{"formula": "InPd5Mg6", "sg": "Immm", "xc": "DFT (r2SCAN)", "bulk modulus B0 [GPa]": 92}
{"formula": "LiSr2AlC4N8", "sg": "C2/c", "xc": "DFT (r2SCAN)", "energy above the convex hull [meV/atom]": 7, "atomization energy per atom [eV per atom]": 5.66, "calculated density [g/cc]": 2.70}
{"formula": "CrFeMgO4", "sg": "Imma", "xc": "r2SCAN+U", "bulk modulus B0 [GPa]": 180}
{"formula": "MoMnAl2", "sg": "P4mm", "xc": "DFT (r2SCAN)", "bulk modulus B [GPa]": 161}
{"formula": "WMo3Te4Se4", "sg": "P3m1", "xc": "r2SCAN+rVV10 shifted to the HSE06 gap", "refractive index in the long-wavelength limit": 3.80, "electronic dielectric constant": 14.4, "n at 589 nm": 4.57, "optical anisotropy Δn in the long-wavelength limit": 0.802, "589 nm birefringence": 1.142, "threshold energy for direct absorption of 1 per micrometer [eV]": 1.52}
{"formula": "BaAgPuS3", "sg": "Cmcm", "xc": "r2SCAN+rVV10", "VB effective density of states at room temperature [cm^-3]": 2.2e+19, "ΔE to next VB (same spin) [eV]": 0.14, "absolute energy difference between the majority- and minority-spin VBMs [eV]": 1.37}
{"formula": "SrPtAuIn", "sg": "R3m", "xc": "DFT (r2SCAN)", "E_form [eV per atom]": -0.72}
{"formula": "ScMnZn4", "sg": "F-43m", "xc": "DFT (r2SCAN)", "PDOS(EF) of scandium 3d orbitals per eV per atom of Sc": 0.87, "PDOS(EF) of manganese 3d orbitals per eV per atom of Mn": 0.75, "PDOS(EF) of zinc 3d orbitals per eV per atom of Zn": 0.011}
{"formula": "SnHfK2Te4", "sg": "P2/m", "xc": "r2SCAN shifted to the HSE06 gap + spin-orbit coupling", "index of refraction along a at a wavelength of 589 nm": 2.45, "refractive index for 589 nm light polarised parallel to the b-axis": 2.65, "refractive index at 589 nm normal to the ab plane": 2.98}
{"formula": "Np3S6H", "sg": "Cmc2_1", "xc": "DFT (r2SCAN)", "total ms (with SOC) [μB per formula unit]": 9.61}
{"formula": "PuZnAcO6", "sg": "P312", "xc": "hybrid DFT (HSE06)", "calculated smallest direct gap [eV]": 2.88}
{"formula": "TaAm3NaO6", "sg": "R-3c", "xc": "DFT (r2SCAN)", "2p orbital population per O atom (occupied states)": 4.8, "occupied O 2p band center relative to the valence band maximum [eV]": -5.50}
{"formula": "Ag2(SH)Cl", "sg": "P4mm", "xc": "hybrid DFT (HSE06)", "calculated energy gap [eV]": 2.29}
{"formula": "Zn2NaRbF6", "sg": "P4/mmm", "xc": "DFT (r2SCAN)", "energy above the convex hull [meV/atom]": 38, "atomization energy per atom [eV per atom]": 3.76, "calculated density [g/cc]": 4.44}
{"formula": "TiRh4Zn2Sn", "sg": "P4/mmm", "xc": "DFT (r2SCAN)", "product of resistivity and electron mean free path along the least favourable axis [×10⁻¹⁶ Ω m²]": 22.1}
{"formula": "InPd8Sb2", "sg": "C2/m", "xc": "DFT (r2SCAN)", "5s orbital population per Sb atom (occupied states)": 1.6, "occupied Sb 5s band center relative to the Fermi level [eV]": -10.09, "5p orbital population per Sb atom (occupied states)": 3.1, "occupied Sb 5p band center relative to the Fermi level [eV]": -4.43}
{"formula": "C13H16N4O5", "sg": "Cc", "xc": "r2SCAN+rVV10", "energy above the convex hull [meV/atom]": 166, "atomization energy per atom [eV per atom]": 4.86, "calculated density [g/cc]": 1.61}
{"formula": "Fe8MnLa3", "sg": "R3m", "xc": "DFT (r2SCAN)", "PDOS(EF) of lanthanum 5d orbitals per eV per atom of La": 0.40, "PDOS(EF) of lanthanum 4f orbitals per eV per atom of La": 0.073, "PDOS(EF) of manganese 3d orbitals per eV per atom of Mn": 0.24, "PDOS(EF) of iron 3d orbitals per eV per atom of Fe": 0.63}
{"formula": "Sn3CrSe6", "sg": "R3", "xc": "r2SCAN+rVV10", "3d orbital population per Cr atom (occupied states)": 4.8, "occupied Cr 3d band center relative to the Fermi level [eV]": -2.51, "5s orbital population per Sn atom (occupied states)": 1.6, "occupied Sn 5s band center relative to the Fermi level [eV]": -6.63, "5p orbital population per Sn atom (occupied states)": 1.9, "4p orbital population per Se atom (occupied states)": 4.5}
{"formula": "Ga3MnHf2", "sg": "P6_3/mmc", "xc": "DFT (r2SCAN)", "average volume per atom [Å³/atom]": 16.5}
{"formula": "TaTiSr2O6", "sg": "P-1", "xc": "hybrid DFT (HSE06)", "calculated smallest direct gap [eV]": 1.57, "calculated band gap in the presence of spin-orbit coupling [eV]": 1.31}
{"formula": "YScZr", "sg": "C2/m", "xc": "DFT (r2SCAN)", "plasma energy ħω_p [eV]": 2.36, "square root of the mean-square Fermi velocity [×10⁵ m/s]": 2.28, "bulk resistivity × electron mean free path [×10⁻¹⁶ Ω m²]": 21.5, "lowest free-carrier plasma energy [eV]": 1.80, "largest principal value of ωp [eV]": 3.07, "ρ × λ (best axis) [×10⁻¹⁶ Ω m²]": 13.8}
{"formula": "Hf2Pd3CuAl2", "sg": "P3m1", "xc": "DFT (r2SCAN)", "calculated band gap in the presence of spin-orbit coupling [eV]": 0.00}
{"formula": "Sc4S3", "sg": "Cmmm", "xc": "DFT (r2SCAN)", "R(450 nm) [%]": 47, "R(550 nm) [%]": 58, "R(633 nm) [%]": 60, "R(650 nm) [%]": 60}